Calculated properties

We ran r²SCAN+D4 on CsLiTeCl6 (space group P312) and found that its lowest optical phonon at the zone centre (negative if imaginary) is 37.91 cm⁻¹, its mean electronic relative permittivity is 2.920, its long-wavelength refractive index (mean over directions) is 1.709 and its birefringence (extraordinary less ordinary index) is -0.117.
We ran PET-OMat-S+D3(BJ) (machine-learned potential) on orthorhombic Ga3B2As5 (space group Imm2) and found that its lowest optical phonon at the zone centre (negative if imaginary) is 56.60 cm⁻¹.
When rhombohedral ordered Li2S0.5Se0.5 (space group R-3m) is calculated with PET-OMAD-S+D3(BJ) (machine-learned potential), the lowest optical phonon at the zone centre (negative if imaginary) is 111.3 cm⁻¹.
When monoclinic K2AuCuTe2 (space group C2/m) is calculated with r2SCAN meta-GGA, the lowest optical phonon at the zone centre (negative if imaginary) is 14.22 cm⁻¹, the mean electronic relative permittivity is 5.287 and the long-wavelength refractive index (mean over directions) is 2.299.
We ran PET-MAD-S 1.6 (machine-learned potential) on NbRu2Pt (space group P4/mmm) and found that its lowest optical phonon at the zone centre (negative if imaginary) is 110.8 cm⁻¹.
We ran HSE06 hybrid DFT on B3 AlSb (-3.6% biaxial strain in the (001) plane, other dimensions held) and found that its lowest optical phonon at the zone centre (negative if imaginary) is 344.8 cm⁻¹.
We ran HSE12s on Y3Hg2Ga (space group P4/mmm) (on the lattice of Y3Au2Ga) and found that its lowest optical phonon at the zone centre (negative if imaginary) is 58.74 cm⁻¹.
When CrMo2Os6Si3 (space group Immm) is calculated with DFT (PBEsol), the lowest optical phonon at the zone centre (negative if imaginary) is -73.01 cm⁻¹.
We ran AM05 on tetragonal Mg4PdAg (space group P4/mmm) and found that its lowest optical phonon at the zone centre (negative if imaginary) is 64.49 cm⁻¹.
We ran r2SCAN meta-GGA on ZnAl2O4 spinel (-2.25% uniaxial strain along [111]) and found that its lowest optical phonon at the zone centre (negative if imaginary) is 194.3 cm⁻¹, its mean electronic relative permittivity is 3.215, its long-wavelength refractive index (mean over directions) is 1.793 and its birefringence (extraordinary less ordinary index) is -0.015. When unstrained ZnAl2O4 (gahnite, Fd-3m) is measured, the refractive index is 1.8 (at 589 nm).
We ran PET-OMAD-S (machine-learned potential) on monoclinic SrAsH (space group P2_1/m) (+1.6% biaxial strain in the (010) plane) and found that its lowest optical phonon at the zone centre (negative if imaginary) is 56.01 cm⁻¹.
We ran DFT (PBEsol) on Ba3SrN4Br2 (space group P1) and found that its lowest optical phonon at the zone centre (negative if imaginary) is 62.90 cm⁻¹.
We ran r2SCAN meta-GGA on sinoite (Si2N2O) (-1.5% uniaxial strain along [001]) and found that its lowest optical phonon at the zone centre (negative if imaginary) is 194.8 cm⁻¹, its mean lattice thermal conductivity at 300 K is 95.09 W/(m K) and its mean lattice thermal conductivity at 300 K with a single isotope of each element is 96.73 W/(m K).
When MoRh2Cu (space group Pmmm) is calculated with DFT (PBEsol), the lowest optical phonon at the zone centre (negative if imaginary) is 134.9 cm⁻¹, the electron-phonon coupling constant λ is 0.414 and the electrons' mean free path at 300 K is 7.152 nm.
When Sr6GeO8 (space group Fm-3m) is calculated with rigid-ion Morse (force field), the lowest optical phonon at the zone centre (negative if imaginary) is 79.61 cm⁻¹.
We ran SevenNet-l3i5 (machine-learned potential) on trigonal CoBi2O6 (space group P-31m) and found that its lowest optical phonon at the zone centre (negative if imaginary) is 37.94 cm⁻¹.
When Sc4SnO8 (space group C2/m) is calculated with DFT (PBEsol), the lowest optical phonon at the zone centre (negative if imaginary) is 101.6 cm⁻¹, the mean electronic relative permittivity is 4.142 and the long-wavelength refractive index (mean over directions) is 2.035.
When tetragonal Cu2InFeSe4 (space group I-42m) is calculated with DFT (PBEsol), the lowest optical phonon at the zone centre (negative if imaginary) is 59.98 cm⁻¹.
When Li3H2F (space group Immm) is calculated with PET-MAD-S 1.6 (machine-learned potential), the lowest optical phonon at the zone centre (negative if imaginary) is 276.6 cm⁻¹.
When monoclinic Cu2CdSnS2Se2 (space group C2) (+1.5% biaxial strain in the (001) plane) is calculated with PET-OMAD-S (machine-learned potential), the lowest optical phonon at the zone centre (negative if imaginary) is 51.30 cm⁻¹.
We ran r²SCAN+D3(BJ) on trigonal Hf2PtS6 (space group P-3m1) (+1% uniaxial strain along [11-20]) and found that its lowest optical phonon at the zone centre (negative if imaginary) is 21.38 cm⁻¹.
We ran r2SCAN meta-GGA on ZrGa2 (space group P6/mmm) (+1.5% shear strain between [0001] and [11-20]) and found that its lowest optical phonon at the zone centre (negative if imaginary) is 24.02 cm⁻¹.
When alpha-KrF2 (space group I4/mmm) (at 2 GPa) is calculated with rVV10, the lowest optical phonon at the zone centre (negative if imaginary) is 168.1 cm⁻¹.
We ran rVV10 on trigonal Bi4Sb2S3 (space group P-3m1) (+2.25% biaxial strain in the (0001) plane) and found that its lowest optical phonon at the zone centre (negative if imaginary) is -74.20 cm⁻¹.
We ran PET-MAD-S 1.6 (machine-learned potential) on orthorhombic ordered SnS0.25Se0.75 (space group Pmmm) and found that its lowest optical phonon at the zone centre (negative if imaginary) is -107.6 cm⁻¹.
We ran DFT-LDA on tetragonal GaBP2 (space group P-4m2) and found that its lowest optical phonon at the zone centre (negative if imaginary) is 166.7 cm⁻¹.
When MgCdO2 (space group R3m) (at 8 GPa) is calculated with r2SCAN meta-GGA, the lowest optical phonon at the zone centre (negative if imaginary) is 68.69 cm⁻¹.
When trigonal TiPt2S3Se3 (space group P3m1) is calculated with r²SCAN+D3(BJ), the lowest optical phonon at the zone centre (negative if imaginary) is 25.34 cm⁻¹.
When monoclinic CuF3 (space group C2/m) (-0.8% biaxial strain in the (001) plane) is calculated with rVV10, the lowest optical phonon at the zone centre (negative if imaginary) is 149.1 cm⁻¹.
We ran r²SCAN+D3(BJ)-ATM on tetragonal LiAlSe2 (space group I-42d) and found that its lowest optical phonon at the zone centre (negative if imaginary) is 81.23 cm⁻¹, its mean electronic relative permittivity is 4.591, its long-wavelength refractive index (mean over directions) is 2.143 and its birefringence (extraordinary less ordinary index) is 0.041.
We ran DFT (PBEsol) on tetragonal YHfNb2Ge2 (space group P4mm) and found that its lowest optical phonon at the zone centre (negative if imaginary) is 104.8 cm⁻¹, its resistivity from phonons at 300 K (in the basal plane) is 33.04 μΩ cm, its resistivity from phonons at 300 K (along c) is 40.70 μΩ cm, its electron-phonon coupling constant λ is 0.383 and its electrons' mean free path at 300 K is 4.601 nm.
When orthorhombic YRhC2 (space group Amm2) (+2% uniaxial strain along [010], other dimensions held) is calculated with HSE06 hybrid DFT, the lowest optical phonon at the zone centre (negative if imaginary) is 141.9 cm⁻¹.